DFT results

At the r²SCAN (VASP) level, Be on In's site at the coherent twin boundary on (111) in InP (F-43m) (a rotation twin, charge -1, relative to its site in the bulk on the polar fault's lower-energy side) (remark: not checked against measurements; uncertain by about 0.005 eV from the potential step across the fault) shows a site energy at 1.3 Å from the fault center toward the anion face (hexagonal stacking) of 0.039 eV, a site energy ΔE in a cubic stacking environment, 2.1 Å from the centre of the planar defect towards the cation-terminated face of 0.019 eV, a segregation energy E_seg (negative if favorable) in locally cubic stacking, 4.7 Å from the fault center on the anion-face side of 0.002 eV and a site energy ΔE in a cubic stacking environment, 5.6 Å from the centre of the planar defect towards the cation-terminated face of 0.015 eV.

At the LDA on PBEsol geometries level, amorphous Al3Li (melt-quenched) (remark: a learned potential made the glass) shows a g(EF) of 0.37 states/(eV atom) and an energy above the Pm-3m crystal of 0.107 eV/atom.

According to r²SCAN+rVV10, the reaction B-N + NH3 → B-NH2 + H-N of one molecule with one B-N bond in sp²-bonded a-BN (at one 1.46 Å bond picked as typical, with the attacked B bonded to 3 N, and the leaving N to 3 B at angles of 106° and 128° to the bond, at the transition state) (remark: the glass is a bond-switching model; other bonds change too; the highest of 2 saddles) has a net atomic charge on the attacked B (Bader) of 2.27 e, a Bader effective charge of the departing N atom of -2.09 e, a Bader charge on the N atom of the molecule of -1.52 e and a Bader charge on the transferred H atom of 0.48 e.

At the B3LYP-D4/C-PCM level, the aqueous cleavage of the Y-O bond of YCl2(H2O)-OY(OH)2(H2O) (a cluster model of Y2O3) by H3PO4 (3 further explicit waters, etchant at 1 mol/L, a path on which the metal first binds the new group) (remark: this method missed its lab check; the metal has fewer neighbors than in many solids, so may react far more easily than its film; the metal may hold too few waters; ωB97M-V's barriers on metals are below measured ones; forms with a further bridge, which can be much lower, were left out) shows a G(top) − G(bottom) at 25 °C for the two points that set the ωB97M-V barrier of 42.7 kJ mol⁻¹.

According to HSE06 at r²SCAN's lattice, an interstitial hydrogen atom neighboring a substitutional beryllium impurity in diamond (C) (charge -1, Cs symmetry, local vibrational mode: the highest of 3) has a mode frequency (harmonic) of 2866 cm-1.

At the PBEsol ΔSCF on r²SCAN+rVV10 geometries level, a C atom (in CH3; bonded to 3 H, and to Al of the surface) of reacted AlMe2Cl (split into CH3AlCl (on Al and N) and CH3 (on Al)) on pristine AlN (10-10) facet (coverage 1.08 per nm²) (remark: its lab check passed, but had no case like this; other products may be lower) shows a C 1s core ionization energy (relative to the vacuum level of the surface with no adsorbate, calibrated using one experimental peak) of 287.63 eV.

At the TASK level, an O vacancy near the interface of amorphous SiO2 on amorphous InGaZnO4 (0.7 Å into the amorphous InGaZnO4 from interface 2) (remark: one site in one model; a metastable level in HSE06; the glass itself may hold the carrier; the same calculation in HSE06 missed its lab check) shows a +1/0 CTL referenced to the VBM of amorphous InGaZnO4 of 2.17 eV.

At the LAK ΔSCF on r²SCAN geometries level, the O atom (of those within 4 Å) whose 1s level changes most at an O vacancy holding one H (charge +1) in amorphous 2:1:3 indium-gallium-zinc oxide (remark: not checked against measurements; a learned potential made the glass; without the cell's charged background, about 0.2 eV higher per unit of positive charge) shows an average O 1s binding energy shift of 6 sites with respect to the O average in the defect-free film of -0.02 eV, an O 1s BE shift vs. the defect-free film's O mean (lowest of 6 sites) of -0.55 eV and a highest of 6 site-resolved oxygen 1s binding-energy shifts, with the oxygen mean in the defect-free film taken as zero of 0.75 eV.

According to B2GP-PLYP-D3(BJ)//ωB97X-D3(BJ), gaseous BCl3(AsH3) (name: (arsine)trichloroboron) (remark: not checked against measurements) has a vertical ionisation energy (VIE) of 10.27 eV, an EA_ad (anion is a loosely bound fragment complex) of 1.78 eV and an E(neutral) − E(anion) at the optimised anion geometry (weakly bound fragments) of 4.98 eV.

At the HSE06 on r²SCAN geometries level, an O atom (bonded to 1 In and 3 Zn at 1.99 to 2.07 Å) in amorphous In-Ga-Zn oxide (In:Ga:Zn = 3:1:2) (defect-free, quenched sample 3) (remark: such values missed their lab check; a learned potential made the glass) shows a NQCC C_Q for ¹⁷O of -1.83 MHz.

According to ωB97M-V without VV10//ωB97X-D3(BJ), gaseous CF3CH2 (name: 2,2,2-trifluoroethyl radical) has a dipole moment of 2.26 D.

According to r²SCAN+rVV10, the reaction HfCp2Cl2 → C10H9Cl2Hf* + H* (by C-H scission; HfCp2Cl2 = dichlorobis(cyclopentadienyl)hafnium) at a full inhibitor layer of aniline (bound by aniline → C6H6N* + ½ H2; 1.9 per nm²) on pristine Ru(0001) (1.57 nm² cell) (remark: not checked against measurements) has a transition-state energy relative to the separated reactants of -0.57 eV, an activation barrier relative to the adsorbed state of 0.49 eV, an inhibitor-induced shift in transition-state energy (inhibited minus uninhibited surface, each at its best site) of 1.53 eV and a ΔE_rxn (separated reactants → adsorbed products) of -1.17 eV.